- monoclinic PtHfTeSe6 [P21/m]: r2SCAN+rVV10 mean atomic volume 24.9 Å³/atom
- orthorhombic BaLaSn2N3 [Cmcm]: DFT-r2SCAN mean atomic volume 19.9 Å³/atom
- orthorhombic Cu2VO5 [Cmcm]: DFT-r2SCAN mean atomic volume 11.8 Å³/atom
- triclinic Cs4NaPbNS3 [P-1]: DFT-r2SCAN mean atomic volume 36.0 Å³/atom
- orthorhombic Fe5Co3Al20 [Amm2]: DFT-r2SCAN mean atomic volume 13.8 Å³/atom
- monoclinic CaTi2Te5 [C2/m]: DFT-r2SCAN mean atomic volume 29.5 Å³/atom
- triclinic Ba3BiSnO4 [P-1]: DFT-r2SCAN mean atomic volume 23.1 Å³/atom
- triclinic MoSn3As6 [P-1]: r2SCAN+rVV10 mean atomic volume 22.4 Å³/atom
- orthorhombic V4CrRh [Pmma]: DFT-r2SCAN mean atomic volume 13.2 Å³/atom
- orthorhombic Cu3SF [Pbcm]: r2SCAN+rVV10 mean atomic volume 13.2 Å³/atom
- monoclinic BaTaAg [P21/m]: DFT-r2SCAN mean atomic volume 29.9 Å³/atom
- La2MgPtSe5 [P21/c]: r2SCAN+rVV10 mean atomic volume 25.4 Å³/atom